r2SCAN run on Rh3Pb2S2 (R-3m, #166) finished: absorptive part of the interband relative permittivity at 0.5 eV = 21, absorptive part of the interband relative permittivity at 0.75 eV = 18, absorptive part of the interband relative permittivity at 1 eV = 37, absorptive part of the interband relative permittivity at 1.25 eV = 38, absorptive part of the interband relative permittivity at 1.5 eV = 25, absorptive part of the interband relative permittivity at 2 eV = 14